Simulation summary

PBEsol run on rhombohedral Cs3TeO3F3 (space group R3, #146) finished: minimum optical phonon frequency ω_min at the Γ point (imaginary modes negative) = 33.55 cm⁻¹, relative permittivity ε_r (electronic contribution, averaged over directions) = 2.786, long-wavelength index of refraction (isotropic average) = 1.669, refractive index difference n_e − n_o = -0.015
PBEsol run on Cu2CdSiSe4 (space group I-42m) finished: stiffness matrix element C13 = 58.53 GPa, stiffness matrix element C33 = 84.90 GPa, stiffness matrix element C44 = 34.59 GPa, median optical transition energy = 3.693 eV, Poisson's ratio (Hill) = 0.339, longitudinal wave speed c_L in a polycrystal = 4.334 km s⁻¹